First-principles data

Crystal & Symmetry & System & Method & Remark & Result \\
\hline
N_O near the a-Al2O3/a-InGaZn4O7 interface & - & 0.8 Å deep in the a-Al2O3 layer measured from interface 1, bonded to 2 Al and 1 Zn & HISS & one site in one model; the same calculation in HSE06 missed its lab check & E_t − E_v (0/-1), a-InGaZn4O7 2.91 eV \\
layered Ruddlesden-Popper perovskite Ba4Zr3O10 & - & (001) film, ε_∥ = +2% (biaxial), Cmce & HSE06 on r2SCAN+rVV10 geometries & not checked against measurements & computed band gap 4.56 eV \\
RuAl & Pm-3m & In randomly substituted for Ru, defect-to-lattice-site ratio 11.8:100, corresponding to 24% of the ruthenium positions & DFT-PBEsol & - & density 7.59 g/cm3; volume dilatation referred to a perfect lattice of as many sites (uncertain by no less than 0.5 percentage points) 8.9 % \\
rock-salt PbSe & Fm-3m & substitutional P impurity at the Se site & r2SCAN+rVV10 & - & Bader charge of the P atom in charge state -1 -1.10 e \\
Ru2Al3 & I4/mmm & Si diffusing by the vacancy mechanism, replacing aluminum, with an aluminum-site vacancy as its partner & optB86b-vdW on r2SCAN geometries & not checked against measurements; activation energies built on it missed their lab check & migration barrier within the (001) plane 1.20 eV; E_m (3D), upper bound 3.27 eV; highest transition-state energy among the impurity hops, referenced to the ground-state impurity–vacancy complex 1.20 eV \\
surface decomposition of AlH(CH3)* to Al(CH3)* + H* on the Al termination of NiAl(100) & - & - & harmonic transition-state theory on optB88-vdW//rev-vdW-DF2 & the same calculation in rev-vdW-DF2 missed its lab check on barriers & log10 k_f(200 °C) in s⁻¹ 9.7; log10 k_f(300 °C) in s⁻¹ 10.3; log10 k_f(400 °C) in s⁻¹ 10.8; log10 of the site-normalized backward rate constant in s⁻¹ at unit coverages, 300 °C 7.3 \\
β-Si3N4(10-10) with 4.5 NH2 and 4.5 NH per nm² & - & etch step (*N)2SiF2 + HF(g) + H2O(g) → (*N)SiF3 + *NH + H2O(g) (HF breaking the Si-N back bond, with H2O as the proton's relay; once the site has reacted with 1 HF), 1.32 nm² cell & HSE06-D3(BJ)//r2SCAN+rVV10 & - & lowest unoccupied energy level of the slab relative to vacuum after the reaction step and removal of any gaseous product -0.95 eV \\
CoCp(CO)2 adsorbed on bare InP(110) & - & coverage 0.68 per nm², intact & RPBE-D3//r2SCAN+rVV10 & the same calculation in r2SCAN+rVV10 missed its lab check & E_slab+ads − E_slab − E_ads,free -0.77 eV \\
gas-phase formation of Pt(CH3CH2O)(CH3)(CO)2 and CH4 from Pt(CH3)2(CO)2 and CH3CH2OH by protonolysis & - & - & CCSD(T)//ωB97X-D3(BJ) & the same calculation in ωB97M-V missed its lab check on transition metals' reaction enthalpies & enthalpy change of the reaction at 298 K -16.7 kJ mol⁻¹ \\
bare W(110) slab & - & surface W atom (bonded to H and 10 W; level with the adsorbate-free surface's top heavy atom; one of 3 alike) beside reacted SiH2 (split into Si (on W) and 2 × H (on W)), areal coverage of 0.88 per square nanometer & r2SCAN+rVV10 & other products may be lower & bond length d(W-H) 1.89 Å; W-W bond length (min) 2.68 Å; maximum W–W bond length 3.17 Å \\
interfacial C at coincident W(001)/TiN(001) & - & area per solute 0.80 nm², supercell with 8:9 surface cells, rotation angle 45°, in-plane strains in TiN of -0.2% and -0.2% & DFT (r2SCAN) & not checked against measurements; an idealized interface, with no sites tried inside the TiN & free surface segregation energy, bulk W interstitial site → W fracture surface (negative when surface-bound) -3.86 eV \\
Zn-Ge co-doped wurtzite AlN with 8.33% Zn and 8.33% Ge on the cation sites & - & stress-free, single Al40Zn4Ge4N48 special quasirandom structure, lowest-barrier path found without constraints for polarization reversal in 48 formula units & DFT (LDA) & not checked against measurements & polarisation switching barrier 94.0 meV per formula unit \\
amorphous InGaZnO4 surface with OH at an areal density of 6.9 nm⁻² & - & N atom (in C10H31N5Ta; bonded to 2 C and Ta, and to Ga of the surface) of reacted Ta(NMe2)5 (turned into C10H31N5Ta (with H from the slab, on Ga and O)), areal coverage of 0.86 per square nanometer & PBEsol ΔSCF on r2SCAN+rVV10 geometries & not checked against measurements; one small patch, and a learned potential made the glass; the surface is metastable, as it has a lower form; other products may be lower & N 1s core-level shift vs. N bonded to 2 C and Ta in gas-phase Ta(NMe2)5, averaged over 5 such atoms 0.46 eV \\
amorphous phase of In-Ga-Zn-O with 3:2:1 cation stoichiometry & - & O atom (of a hydroxyl; neighbours In at 2.26 Å (which has 6 O), In at 2.28 Å (7 O), In at 2.39 Å (6 O), In at 2.54 Å (6 O); H at 0.981 Å; 0.98 Å from the defect) at interstitial H (charge +1; as a hydroxyl; nearest metals In at 2.6 Å, In at 2.7 Å, In at 2.7 Å, Ga at 2.8 Å and In at 3.0 Å), convolved with a 1 eV broadening function, energies calibrated on the observed peak of ZnO & r2SCAN with a full core hole & such values missed their lab check; a learned potential made the glass & onset energy of the oxygen K-edge NEXAFS spectrum at the 0.25 Mb level 533.46 eV; spectral centroid E_c of the oxygen K-edge absorption in the range 528 to 548 eV 539.14 eV; photon energy of the 1st of 3 absorption maxima at the oxygen K edge 536.3 eV; hν at the 2nd of 3 O K-edge absorption maxima 539.6 eV; energy position of peak 3 of 3 in the O K-edge absorption spectrum 545.6 eV \\
reaction CoCp(CO)2(g) + 12 H2O(g) → Co(s) + 7 CO2(g) + 29/2 H2(g) & - & - & ωB97M(2) with measured sublimation enthalpies & the same calculation in ωB97M-V missed its lab check & reaction enthalpy ΔH at T = 298 K 5.25 eV \\
α-cristobalite SiO2(101) with a single-silanol density of 4.9 nm⁻² & - & band of the Mo-N stretch of NH2 bonded to Mo (mixed with the motion of the slab's own bonds; one mode per cell) at the reacting site after the step O-MoOCl3* + NH3 → O-MoOCl2(NH2)* + HCl (earlier: MoOCl4 binds at O-H and loses Cl as HCl), supercell cross-section 1.6 nm² & rev-vdW-DF2 & the product may have lower forms & mean bond distance of the stretching bonds 1.911 Å \\
the gas-phase ligand exchange Pt(CH3)2(cod) + Al(CH3)2Cl → Pt(CH3)(cod)Cl + Al(CH3)3 & - & cod: 1,5-cyclooctadiene & ωB97M-V//ωB97X-D3(BJ) & - & Eckart transmission coefficient for the highest-energy transition state at 100 °C 1; Eckart transmission coefficient for the highest-energy transition state at 200 °C 1; Eckart transmission coefficient for the highest-energy transition state at 300 °C 1; Eckart transmission coefficient for the highest-energy transition state at 400 °C 1 \\
O interstitial (O_i) near the interface, m-HfO2(001) on a-SiO2 & - & inside the monoclinic HfO2 layer, 0.1 Å away from interface 1, 1-fold coordinated by O at charge +2 and 2-fold by Si at charge -2 & DFT (r2SCAN) & one site in one model; includes a wider rearrangement of the stack; not converged with the cell's size; its depth differs with its charge; the same calculation in HSE06 missed its lab check & thermodynamic transition level ε(-1/-2) referenced to the valence band maximum of monoclinic HfO2 1.32 eV \\
Ti5Si3 & P63/mcm & substitutional Bi impurity at the Ti site, lowest of the nonequivalent sites, elemental-reference or zero-vacancy-energy bounds for the rich limits, equilibrium with other compounds disregarded & optB86b-vdW on r2SCAN geometries & not checked against measurements & Bi impurity formation energy in the Ti-rich limit, referenced to bulk Bi 3.28 eV; Bi impurity formation energy in the Si-rich limit, referenced to bulk Bi 2.04 eV \\
baddeleyite-type HfO2 & - & substitutional Ta impurity at the Hf site next to a substitutional Y impurity at the Hf site, charge -1, spin 1/2, about C1 symmetry, nucleus: Hf with 7 O at 2.06 to 2.25 Å, 3.43 Å from the atom with the most spin & PBEsol on HSE06 geometries & hardly checked against measurements for such a metal; the isotropic part lacks core polarization & A_iso(¹⁷⁷Hf) 16.5 MHz; axial part (A∥ − A_iso)/2 of the ¹⁷⁷Hf hyperfine tensor 0.56 MHz \\
one Se atom on suspended graphene containing a double vacancy with its 4 rim C atoms replaced by O & - & - & HSE06-D3(BJ) on r2SCAN+rVV10 geometries & r2SCAN+rVV10 missed the one such barrier measured; bonds of the sheet break open; the atom probably desorbs more easily than it passes; partly strain, at r2SCAN+rVV10's lattice constant & barrier to cross the sheet from the site where it first adsorbs 2.33 eV \\
a 4-atom Re cluster on bare θ-TaN(0001), ending in Ta & - & lowest heaped or upright form & DFT-PBEsol & - & min. d(Re–Re), intracluster 2.37 Å; shortest distance to a surface Ta atom 2.57 Å; sum of the Bader charges of the cluster atoms -1.61 e; net Hirshfeld spin moment of the cluster 0.0 μ_B; metal–support adhesion energy of the whole cluster, with the free cluster held in its adsorbed shape (positive if bound) 16.78 eV \\
amorphous In-Ga-Zn oxide (In:Ga:Zn = 3:1:1) & - & O atom (bonded to 4 In; 2.58 Å from the defect) at an O vacancy holding one H (charge +1; as H on metal; the missing O was bonded to 2 In, 1 Ga and 1 Zn; nearest metals Ga at 1.7 Å, In at 2.2 Å, In at 2.3 Å, Zn at 2.7 Å and Ga at 3.2 Å) & DFT (r2SCAN) & not checked against measurements; a learned potential made the glass; includes a lasting rearrangement of the glass; without the cell's charged background, about 0.2 eV higher per unit of positive charge; with the core hole its sign may differ & O 1s BE shift (initial state only) vs. mean O BE of the defect-free film 0.48 eV; ΔE_B(O 1s, initial state) with respect to the same site in the defect-free cell 0.30 eV \\
MgO & - & substitutional Na impurity at the Mg site next to a substitutional Na impurity at the Mg site, charge -1, spin 1/2, about C2v symmetry, nucleus: O with 4 Mg at 2.05 to 2.19 Å and 2 Na at 2.30 Å, with the most spin & r2SCAN on HSE06 geometries & HSE06, which gave the structure, may spread the hole too far & e²qQ/h for ¹⁷O -8.83 MHz; spin-up minus spin-down electron count in the atom's Voronoi cell 0.486 electrons \\
Pca2_1 Hf0.5Zr0.5O2 (101) slab in vacuum (8 cation layers) & - & c is the polar axis, cation planes alternate between Hf and Zr, top and bottom surfaces each carry 1 excess O as peroxide per cell (37 Å²) & r2SCAN on r2SCAN+rVV10 geometries & not checked against measurements & parent bulk phase energy with the monoclinic (P21/c) bulk set to zero 54.6 meV per cation \\
SiH2(NEt2)2 adsorbed on bare In0.5Ga0.5As(110) & - & molecular adsorption, coverage 0.51 nm⁻² & HSE06-D3//r2SCAN+rVV10 & the same calculation in r2SCAN+rVV10 missed its lab check; the alloy is an ordered stand-in & E_slab+ads − E_slab − E_ads,free -1.37 eV \\
the reaction CH2CHCH2* → CH2CHCH* + H* on Si-terminated MnP-type RhSi(011) (axes b < a < c) precovered with 6.3 Cl per nm² & - & 1.58 nm² cell & optB88-vdW//rev-vdW-DF2 & the same calculation in rev-vdW-DF2 missed its lab check on clean surfaces' barriers; the barrier may be too low, as DFT didn't follow the whole path & activation energy (E_a) relative to the adsorbed reactant state 1.15 eV; transition-state energy relative to the separately adsorbed products 1.16 eV; ΔE_a,app (covered − clean), with gas-phase reference states 0.82 eV \\
amorphous phase of In-Ga-Zn-O with 2:1:3 cation stoichiometry & - & O atom (bonded to 2 In, 1 Ga and 1 Zn; 3.44 Å from the defect) at interstitial H (charge +1; as a hydroxyl; nearest metals In at 2.5 Å, In at 2.6 Å, Ga at 2.6 Å, Zn at 2.7 Å and In at 2.7 Å) & LAK on r2SCAN geometries & such values missed their lab check; a learned potential made the glass & nuclear quadrupole coupling constant C_Q of ¹⁷O 2.54 MHz \\
amorphous ternary oxide containing indium and gallium in a mole ratio of 1 to 1 & - & O atom (bonded to 1 In and 2 Ga at 1.84 to 2.07 Å), sample 8, generated by quenching, no defect introduced & r2SCAN with semicore states & such values missed their lab check; a learned potential made the glass & nuclear quadrupole coupling constant C_Q of ¹⁷O 6.02 MHz \\
bare ZnS(110) of the F4̄3m zinc-blende polymorph & - & etch step *Zn + *SH + HCl(g) → *Zn-Cl + H2S(g) (HCl turning SH into H2S; once the site has reacted with 1 HCl), 1.22 nm^2 surface supercell & RPBE//r2SCAN+rVV10 & not checked against measurements; the product is barely a minimum & reaction energy to the adsorbed products, referenced to the separated reactants, excluding desorption 0.69 eV \\
Al2O3/GaN(0001) interface with a nearby nitrogen vacancy & - & 3.5 Å into the GaN from interface 2, the N face, (000-1), of GaN against Al2O3, total charge +2, reaction: H in the N vacancy → the vacancy + H on a nearby anion & DFT (r2SCAN) & one path at one site in one model; not checked against measurements & E_a (forward) 2.37 eV; reverse reaction barrier 1.29 eV; reaction energy 1.09 eV \\
LaF3(0001) & - & ligand transfer F* + Zn(CH3)2 → CH3* + ZnF(CH3), which hands CH3 to a top La atom (originally bonded to 9 F), 1.33 nm^2 surface supercell & r2SCAN+rVV10 & this method missed its lab check on barriers; a lower path may exist; the ligand ends on another atom & max_(i<j) (E_j − E_i) along the reaction path, including desorption 2.63 eV \\